clean Si(100)-p(2×2) surface with buckled dimers, etch step F2(g) → 2 F (each on 1 Si) (F2 breaking its F-F bond), 1.18 nm² supercell by rev-vdW-DF2//r2SCAN+rVV10 (remark: not checked against measurements) → ΔE_rxn from isolated reactants to product -8.90 eV
bare TiN(100) surface, reaction MoCl5 → MoCl4* + Cl* at a full inhibitor layer of butanal (bound by butanal → C4H7O* + ½ H2; 5.6 per nm²), less one molecule per cell,, 1.78 nm² surface unit cell by rev-vdW-DF2//r2SCAN+rVV10 (remark: not checked against measurements; a product has no bond to the surface, and might desorb; its electronic state is in doubt) → ΔE, separated reactants → adsorbed products -1.71 eV
the reaction RhCl* → Rh* + Cl* on Rh(211) precovered with 7.5 O per nm², 1.07 nm² cell by rev-vdW-DF2 (remark: this method puts whole depositions too far uphill; the layer rearranges into a higher form than its reference, and a lower one may exist) → reaction energy with each species adsorbed separately 0.26 eV
a-SiO₂ with a surface OH coverage of 4.1 per nm², reaction O-[C3H9Si]* + Hf(OiPr)4 → O-Hf(OiPr)3* + [C3H9Si]OiPr (Hf(OiPr)4 = tetraisopropoxohafnium) at a full inhibitor layer of (dimethylamino)trimethylsilane (bound by SiMe3(NMe2) + H* → SiC3H9* + C2H7N; 2.8 per nm²), 1.45 nm² surface unit cell by rev-vdW-DF2//r2SCAN+rVV10 (remark: not checked against measurements; one patch of a glass that a learned potential made; the separated products may be too high; the slab has a lower form) → reaction energy between isolated reactants and isolated products -0.18 eV
amorphous TiO2 with 4.1 OH per nm², reaction O-H* + Hf(NMe2)4 → O-Hf(NMe2)3* + HNMe2 (Hf(NMe2)4 = tetrakis(dimethylamido)hafnium) at a full inhibitor layer of 3-hexyne (bound by hexyne + H* → C6H11*; 2.7 per nm²), less one molecule per cell,, 1.46 nm² cell by optB88-vdW//r2SCAN+rVV10 (remark: not checked against measurements; one patch of a glass that a learned potential made) → ΔE, separated reactants → adsorbed products -2.71 eV
a-Al₂O₃ with a surface OH coverage of 7.2 per nm², reaction PhPO3H2 → C6H6O3P* + H* (by O-H scission; PhPO3H2 = phenylphosphonic acid), 1.11 nm² surface unit cell by ωB97M-V//r2SCAN+rVV10 (remark: not checked against measurements; one patch of a glass that a learned potential made; other bonds change too; the slab has a lower form) → reaction energy from the separated reactants to the adsorbed products, with the surface annealed -2.53 eV
the reaction HCHO* → HCO* + H* on Si-terminated Mo3Si(110) by RPBE//rev-vdW-DF2 (remark: not checked against measurements) → reaction energy with each species adsorbed separately 0.54 eV
CH₂CH(CH₂)O(ads) → CH₂CHCH₂(ads) + O(ads) on the Ir(211) surface by rev-vdW-DF2 (remark: not checked against measurements) → reaction energy with each species adsorbed separately -1.46 eV
Ti(0001) with 3.4 Br per nm² on its terrace, etch step *TiBr + *Br → TiBr2(g) (the Ti is an adatom, and takes Br from the terrace), 1.19 nm² cell by RPBE//r2SCAN+rVV10 (remark: not checked against measurements; its electronic state is in doubt; r2SCAN+rVV10's magnetism here may be an artefact) → ΔEr for forming the adsorbed products, before they desorb -0.08 eV
reaction H2* + O* → OH* + H* on Ru/Si-terminated CsCl-type RuSi(110) by rev-vdW-DF2 (remark: not checked against measurements) → reaction energy with each species adsorbed separately -0.05 eV
dissociation of adsorbed Mo(OH)Cl₄ into MoOCl₄* and H* on Si-terminated t-MoSi₂(112) (tetragonal) by r2SCAN+rVV10//rev-vdW-DF2 (remark: this method puts whole depositions too far uphill; the surface itself rearranges) → reaction energy with each species adsorbed separately 0.09 eV
elementary step CH₂N* + * → CH₂* + N* on Al₃Ta(110) with Al termination by r2SCAN+rVV10//rev-vdW-DF2 (remark: not checked against measurements) → reaction energy with each species adsorbed separately -0.06 eV
amorphous Si₃N₄, surface groups: 4.3 NH₂/nm² + 4.3 NH/nm², reaction [C2H2N3]* + MoCl5 → Cl* + [C2H2N3]MoCl4 at a full inhibitor layer of 1,2,4-triazole (bound by triazole + NH2* → C2H2N3* + NH3; 3.4 per nm²), 1.16 nm² surface unit cell by optB88-vdW//r2SCAN+rVV10 (remark: not checked against measurements; its edge-sharing tetrahedra may be unusually reactive; one patch of a glass that a learned potential made; the slab has a lower form) → ΔE, separated reactants → adsorbed products -0.63 eV, reaction energy between isolated reactants and isolated products 0.34 eV
COH(a) → CO(a) + H(a) on NiAl(110)-Al/Ni by r2SCAN+rVV10//rev-vdW-DF2 (remark: not checked against measurements) → reaction energy with each species adsorbed separately -1.18 eV
otherwise clean Si(001)-2×1, with one C atom just under the site, reaction SiH3* → SiH2* + H* (decomposition of an adsorbed fragment; the group's H moves to a surface Si atom that is three or more bonds from its site, and its Si atom bonds to a surface Si atom that is two bonds from its site) at the two atoms of one dimer (Si-SiH3 and Si-H), 2.36 nm² cell by HSE06-D3(BJ)//r2SCAN+rVV10 (remark: not checked against measurements; a state with two lone dangling bonds may have a lower, spin-polarized form) → net energy change on reaction, ΔE -1.20 eV
the reaction IrCl(CO)3* → Ir(CO)3* + Cl* on Si-terminated IrSi(011) (axes b < a < c) by RPBE//rev-vdW-DF2 (remark: this method puts whole depositions too far uphill) → reaction energy with each species adsorbed separately -0.76 eV
amorphous WO₃, OH coverage 4.1 nm⁻² (native WOx model), reaction O-H* + MoO2Cl2 → O-MoO2Cl* + HCl at a full inhibitor layer of (dimethylamino)trimethylsilane (bound by SiMe3(NMe2) + H* → SiC3H9* + C2H7N; 2.7 per nm²), 1.46 nm² surface unit cell by optB88-vdW//r2SCAN+rVV10 (remark: not checked against measurements; one patch of a glass that a learned potential made) → reaction energy between isolated reactants and isolated products 1.50 eV
a-HfO₂ with a surface OH coverage of 6.7 per nm², reaction aniline → aniline* (which only swaps a proton with the surface), 1.19 nm² surface unit cell by HSE06-D3(BJ)//r2SCAN+rVV10 (remark: not checked against measurements; one patch of a glass that a learned potential made; other bonds change too; the step only swaps a proton, and leaves the molecule whole) → ΔE, separated reactants → adsorbed products -1.51 eV
reaction star-C4* → CCC* + C* on Al/Rh-terminated RhAl(110), star-C4: three bare carbon atoms around a fourth by optB88-vdW//rev-vdW-DF2 (remark: not checked against measurements) → reaction energy with each species adsorbed separately -0.65 eV
the reaction AlH(N(CH3)3)* → AlH* + N(CH3)3* on Al-terminated γ-TiAl(110) by RPBE//rev-vdW-DF2 (remark: this method puts whole depositions too far uphill) → reaction energy with each species adsorbed separately -0.21 eV
CH₂NH(a) → CHNH(a) + H(a) on Ti₅Si₃(0001)-Si/Ti by RPBE//rev-vdW-DF2 (remark: not checked against measurements; its magnetic state may differ from rev-vdW-DF2's; the program warned about an electronic state) → reaction energy with each species adsorbed separately -1.41 eV
AlAs(110) clean surface, reaction Ga(CH3)3(g) → Ga(CH3)2* + CH3* (dissociative adsorption; Ga(CH3)2 goes to the As atom and CH3 to the Al atom) at two bonded surface atoms (bare Al and bare As), surface cell area 1.36 nm² by r2SCAN+rVV10 (remark: not checked against measurements) → energy of reaction, from isolated reactants to product -1.66 eV
a-Ta₂O₅ with a surface OH coverage of 4.7 per nm², reaction O-H* + Ru(C6H6)(chd) → O-Ru(C6H6)(chd·H)* (Ru(C6H6)(chd) = (benzene)(1,3-cyclohexadiene)ruthenium), 1.27 nm² surface unit cell by r2SCAN+rVV10 (remark: not checked against measurements; one patch of a glass that a learned potential made; the path runs on past a lower product; the slab has a lower form) → ΔE, separated reactants → adsorbed products -0.83 eV
the reaction CH3O* → CH3* + O* on Si-terminated C49-TiSi2(021) (axes a < c < b) by rev-vdW-DF2 (remark: not checked against measurements) → reaction energy with each species adsorbed separately -1.18 eV
organosilicate glass (SiCOH) with one methyl group to each Si (modelled as Si22C22O33H66), reaction Si-O + H2 → Si-H + H-O of one molecule with one Si-O bond, at one 1.63 Å bond picked for a low transition state, with the attacked Si bonded to 3 O and 1 C, and the leaving O to 2 Si at an angle of 132° to the bond by rev-vdW-DF2 on r2SCAN+rVV10 geometries (remark: the same calculation in r2SCAN+rVV10 missed its lab check on reaction energies; the glass is a bond-switching model) → product-state energy with the free molecule plus empty glass as the zero of energy (negative = more stable) 1.22 eV
AlN(0001) with 3/4 ML NH₂ and 1/4 ML NH₃ on the top-layer Al atoms, reaction N-H* + Mo(NtBu)2(NMe2)2 → N-Mo(NtBu)2(NMe2)* + HNMe2 (Mo(NtBu)2(NMe2)2 = bis(tert-butylimido)bis(dimethylamido)molybdenum), 1.00 nm² surface unit cell by ωB97M-V//r2SCAN+rVV10 (remark: not checked against measurements; the polar slab has an unscreened field) → reaction energy between isolated reactants and isolated products -0.76 eV
SiFN(CH₃)₂* dissociation into N(CH₃)₂* and SiF* on the Co/Si-terminated CoSi(100) surface by optB88-vdW//rev-vdW-DF2 (remark: not checked against measurements) → reaction energy with each species adsorbed separately 0.34 eV
HfSiO₄ glass, reaction Hf-O + NH3 → Hf-NH2 + H-O of one molecule with one Hf-O bond, minimum from a search over such bonds by r2SCAN on r2SCAN+rVV10 geometries (remark: the same calculation in r2SCAN+rVV10 missed its lab check on reaction energies; a learned potential made the glass; the search is unsure in glasses with a metal; the attacked bond doesn't fully break) → product-state energy with the free molecule plus empty glass as the zero of energy (negative = more stable) -0.80 eV
surface reaction SiHF₃* → SiHF₂* + F* on the Ni-terminated δ-Ni₂Si(100) surface (axes b < a < c) by r2SCAN+rVV10//rev-vdW-DF2 (remark: not checked against measurements) → reaction energy with each species adsorbed separately 0.31 eV
Ru(0001) with its terrace covered by 8.9 F per nm², etch step *RuF4 + *F → RuF5(g) (the Ru is an adatom, and takes F from the terrace), surface unit cell of 1.01 nm² by r2SCAN+rVV10 (remark: not checked against measurements) → ΔEr for forming the adsorbed products, before they desorb -0.07 eV
reaction Cu(P(CH3)3)(Cp)* → Cu(Cp)* + P(CH3)3* on Al-terminated θ-CuAl2(001) by r2SCAN+rVV10//rev-vdW-DF2 (remark: this method puts whole depositions too far uphill) → reaction energy with each species adsorbed separately -0.61 eV
organosilicate glass (SiCOH) with CH3/Si = 2/3 (Si₂₇C₁₈O₄₅H₅₄ model), reaction Si-O + H2S → Si-SH + H-O of one molecule with one Si-O bond, site-averaged over 3 representative bonds by rev-vdW-DF2 on r2SCAN+rVV10 geometries (remark: the same calculation in r2SCAN+rVV10 missed its lab check on reaction energies; the glass is a bond-switching model) → product-state energy with the free molecule plus empty glass as the zero of energy (negative = more stable) 0.79 eV